- Ba3Cu2O4F2 (space group I4/mmm, #139): r2SCAN bulk modulus B0 94 GPa
- C11H10MoNO4Pt (space group P-1, #2): r2SCAN+rVV10 shifted to the HSE06 gap theoretical absorption onset energy minus bandgap 0.02 eV, photon energy at which the direct absorption coefficient reaches 10 μm⁻¹ 2.55 eV, coefficient of direct absorption for 589 nm light 0.00 per μm, theoretical maximum power conversion efficiency of a 0.5 μm thick solar cell from direct absorption 12.8 %
- Pb8Y6OF32 (space group R-3): r2SCAN electric field gradient Vzz at Y 5.91 ×10²¹ V/m², yttrium electric field gradient (EFG) asymmetry parameter 0.03, electric field gradient Vzz at O 1.07 ×10²¹ V/m², oxygen electric field gradient (EFG) asymmetry parameter 0.00, O NQCC (absolute value) 0.662 MHz, max. NQR freq. (O) 0.199 MHz
- K3Tb2BiTe6 (space group C2/m, #12): r2SCAN+rVV10 electron band mass 0.98 m0
- Zr32C31 (space group Pm-3m, #221): r2SCAN shear modulus 169 GPa, Young modulus 404 GPa, Poisson's ratio (μ) 0.20, D_calc 6.53 g/cm3, inverse volume compressibility 224 GPa, elastic anisotropy index Aᵁ 0.01
- Ag3PtCl2F6 (space group C2/m): r2SCAN maximum ρλ over the transport axes 81.1 ×10⁻¹⁶ Ω m², current spin polarisation P -27 %
- LiSO3Cl (space group C2/m, #12): r2SCAN+rVV10 density-of-states mass md* for holes 6.2 m0, 300 K effective density of valence-band states NV 3.8e+20 per cm³, energy separation between the two highest valence bands 0.01 eV
- Tl3Mg2USe6 (space group C2/m, #12): HSE06 theoretical bandgap energy 1.58 eV
- K3Ac2BiS6 (space group C2/m): r2SCAN+rVV10 average volume of potassium atoms by Bader partitioning 21.5 Å^3, average volume of bismuth atoms by Bader partitioning 22.9 Å^3, average volume of actinium atoms by Bader partitioning 25.0 Å^3, average volume of sulfur atoms by Bader partitioning 35.8 Å^3
- BaZn2SnSi (space group I4mm, #107): r2SCAN reflectance at 450 nm 58 %, reflectance at 550 nm 52 %, reflectance at 633 nm 52 %, reflectance at 650 nm 52 %
- Zr4MoIn3 (space group P4/mmm, #123): r2SCAN n(In 5p) per atom summed over filled states 2.3, centroid of the occupied In 5p PDOS (EF = 0) -2.75 eV
- Sc5Sb3 (space group Pnma, #62): r2SCAN average volume of scandium atoms by Bader partitioning 13.8 Å^3, average volume of antimony atoms by Bader partitioning 38.5 Å^3
- LaTiO3 (space group R-3c): r2SCAN+U hull distance 11 meV per atom, D_calc 6.22 g/cm3
- Ca6PS4 (space group Cmcm, #63): r2SCAN total magnetic moment per atom 0.09 Bohr magnetons per atom
- Zr3MoRh2 (space group P-3m1): r2SCAN electric field gradient Vzz at Mo 0.27 ×10²¹ V/m², molybdenum electric field gradient (EFG) asymmetry parameter 0.00, Mo NQCC (absolute value) 0.144 MHz, max. NQR freq. (Mo) 0.043 MHz
- Hf2RuPd (space group Fm-3m, #225): r2SCAN average partial charge on hafnium by Bader partitioning 1.57 e, average partial charge on ruthenium by Bader partitioning -1.79 e, average partial charge on palladium by Bader partitioning -1.35 e
- V2Pt9Ag (space group P4/mmm, #123): r2SCAN 3d-projected local density of states at the Fermi level per eV per vanadium atom 1.18, 5d-projected local density of states at the Fermi level per eV per platinum atom 0.84, 4d-projected local density of states at the Fermi level per eV per silver atom 0.18
- MgFeCrO4 (space group P4_122, #91): r2SCAN+U Mg–O nearest-neighbor distance 1.97 angstrom, Cr–O nearest-neighbor distance 2.00 angstrom, Fe–O nearest-neighbor distance 2.03 angstrom
- LaCu2Zn4 (space group I4/mmm, #139): r2SCAN ħω_p (intraband, unscreened) 4.95 eV, unscreened plasma energy (minimum over polarisation directions) 4.63 eV, lowest plasmon energy ħω_pl 13.51 eV, localized surface plasmon resonance quality factor −ε1/ε2 at 633 nm 0.20, absorptance averaged over the solar spectrum in the opaque limit 37 %, daylight transmission at 10 nm thickness 17 %
- Ag3US4 (space group P2/c, #13): HSE06 theoretical bandgap energy 0.93 eV
- LaCeH2Br4 (space group P-6m2, #187): r2SCAN+rVV10 formation energy per atom -1.79 eV per atom
- Sr2YGaCr2O7 (space group Ima2, #46): r2SCAN+U average volume of strontium atoms by Bader partitioning 16.6 Å^3, average volume of yttrium atoms by Bader partitioning 12.2 Å^3, average volume of gallium atoms by Bader partitioning 9.7 Å^3, average volume of chromium atoms by Bader partitioning 10.4 Å^3, average volume of oxygen atoms by Bader partitioning 13.9 Å^3
- Rb4Ac3InO8 (space group R-3m, #166): r2SCAN + SOC spin splitting of the valence band 0.00 meV, α (VB spin splitting) 0.00 eV Å, energy separation of the spin-split conduction bands 0.00 meV, SOC-induced spin-splitting parameter α (conduction band) 0.00 eV Å
- La2CuGa3 (space group Fmmm, #69): r2SCAN 5d-projected local density of states at the Fermi level per eV per lanthanum atom 1.09, 4f-projected local density of states at the Fermi level per eV per lanthanum atom 0.085, 3d-projected local density of states at the Fermi level per eV per copper atom 0.14, 4s-projected local density of states at the Fermi level per eV per gallium atom 0.010, 4p-projected local density of states at the Fermi level per eV per gallium atom 0.56